DFT results

| Compound | Symmetry | Case | experimental value | Theory | Remark | Result |
|---|---|---|---|---|---|---|
| NaAg2AlCl6 | R3 | +2.4% biaxial strain in the (10-10) plane | - | HSE06+BSE | - | binding energy of the first direct exciton 0.809 eV; n(589 nm) with excitonic effects 1.899 |
| xenon | Fm-3m | - | Xe (solid, Fm-3m): exciton binding energy = 1 eV (Frenkel exciton, gap minus lowest exciton energy), refractive index = 1.49 (at 488 nm, 60 K) | HSE06+BSE | - | binding energy of the first direct exciton 1.573 eV; photon energy of the first optically allowed exciton resonance 5.809 eV; n(589 nm) with excitonic effects 1.599 |
| SrLa2SnO6 | R-3 | - | - | HSE06+BSE | doubtful | binding energy of the first direct exciton 0.819 eV; photon energy of the first optically allowed exciton resonance 5.109 eV; n(589 nm) with excitonic effects 2.004 |
| RaSiCl6 | R-3 | - | - | HSE06+BSE | - | binding energy of the first direct exciton 1.363 eV; n(589 nm) with excitonic effects 1.907 |
| KZnN3O6 | R3 | - | - | HSE06+BSE | - | binding energy of the first direct exciton 2.706 eV; photon energy of the first optically allowed exciton resonance 3.006 eV |
| BaPbSnO4 | Cmc21 | - | - | G0W0+BSE | - | binding energy of the first direct exciton 0.611 eV; photon energy of the first optically allowed exciton resonance 4.152 eV; n(589 nm) with excitonic effects 2.307 |
| BaMgAg2V2O8 | P-3 | -1.6% uniaxial strain parallel to [0001] | - | HSE06+BSE | - | binding energy of the first direct exciton 0.987 eV; photon energy of the first optically allowed exciton resonance 3.774 eV; n(589 nm) with excitonic effects 2.173 |
| HfZrTi2O8 | P-42m | - | - | HSE06+BSE | - | binding energy of the first direct exciton 0.483 eV; photon energy of the first optically allowed exciton resonance 3.546 eV; photon energy at which the absorption coefficient reaches 10 μm⁻¹ 3.405 eV; reflectivity R(λ = 589 nm) 18.79 %; RI at 589 nm 2.530 |